Calculated properties

PdNiB (space group Pmn21), (100) surface, 6.1 Å film
functional: LDA
near-Fermi-level density of states (DOS, window half-width ≈ 0.2 eV): 0.570 states/eV per atom

nitratine (NaNO3) (space group R-3c), Cl_O, dopant: Cl, 4.17%
functional: LDA
M_tot per cell: 1 μB
max. atomic spin moment ms: 0.351 μB

SnSi3 (space group P3m1)
functional: r2SCAN
V/N: 23.5 Å³/atom

Li2AgSn (space group Fm-3m), V_Ag^×, 32 atoms/cell
functional: r2SCAN
average outward movement of the atoms coordinating the defect site: -0.041 Å
maximum change in position of a host atom: 0.077 Å